[r2SCANh] LiTlCl2 [I4/mcm]: E_form = -1.60 eV/atom
[r2SCAN meta-GGA] Na2OsCl6 [P21/c]: E_form = -1.30 eV/atom [experiment: Na2OsCl6 (phase not stated): formation enthalpy -1237.6 kJ/mol, or -1.4252 eV/atom]